With PBEsol ΔSCF on r²SCAN+rVV10 geometries, we obtain for an F atom (bonded to W; F-W 1.82 Å) of intact adsorbed WF6 on fluorinated monoclinic HfO₂(-111) with a surface F density of 18.3 × 10¹⁴ cm⁻² (adsorbate coverage of 0.76 per nm²) (remark: not checked against measurements; the surface is metastable, as it has a lower form; a bond of the surface opens; less sure, as electrons probably drifted into a level that the hole pulls down) a F 1s binding energy shift relative to F bonded to W in gas-phase WF₆ of 0.36 eV.